Computed values

Within HSE06 ΔSCF on r²SCAN geometries, a Ga atom (neighbours O at 1.83, 1.84 and 1.88 Å; H at 1.65 Å; nearest metal In at 3.02 Å; 1.65 Å from the defect) at an O vacancy holding one H (charge +1; as H on metal; the missing O was bonded to 2 In, 1 Ga and 1 Zn; nearest metals Ga at 1.8 Å, In at 2.2 Å, In at 2.6 Å, Zn at 3.6 Å and Zn at 3.7 Å) in amorphous InGaZnO4 with a low mass density of 5.53 g cm⁻³ (remark: not checked against measurements; a learned potential made the glass; includes a lasting rearrangement of the glass; without the cell's charged background, about 0.2 eV higher per unit of positive charge) is found to have a Ga 2p chemical shift in binding energy, referenced to the average of all Ga sites in the defect-free film of -0.04 eV.